First-principles data

Pb₂HfZrO₆ in P4/mmm, in the Pb₂HfTiO₆ lattice by rSCAN → mean electron mass 0.27 m_e